Computed values

crystal & space group & system & method & remark & result \\
\hline
HfSc$_2$Au & P4/mmm & - & r²SCAN & - & ΔH$_f$ -0.40 eV/atom \\
RbTlF2 & Amm2 & 1 + 1 superlattice & LDA & doubtful & direction-averaged hole mass m$_h$ (harmonic mean) 0.703 m_e \\
CdHgC$_2$N$_4$ & R$\bar{3}$m & 1 + 1 superlattice & PBEsol & - & ΔH$_f$ 0.28 eV/atom \\
Pt3Rh3Mg4In2 & P4/mmm & 1 + 1 superlattice & PBEsol & doubtful & average DOS within approximately ±0.4 eV of the Fermi level 0.270 states/eV per atom \\